{"compound": "hexagonal BaZnOTe", "space_group": "No. 186", "method": "r2SCAN+rVV10 and r2SCAN", "electron Frohlich coupling": 0.914, "electron polaron binding [meV]": 30, "electron polaron mass [m_e]": 0.25, "hole Frohlich coupling": 1.62, "hole polaron binding [meV]": 53, "hole polaron mass [m_e]": 1.2}
{"compound": "tetragonal Ti5Si3", "space_group": "No. 140", "method": "r²SCAN", "vibrational free energy (50 K) [meV/atom]": 49, "vibrational free energy (100 K) [meV/atom]": 48, "vibrational free energy (200 K) [meV/atom]": 38, "vibrational free energy (298 K) [meV/atom]": 19, "vibrational free energy (600 K) [meV/atom]": -78, "vibrational free energy (1000 K) [meV/atom]": -266}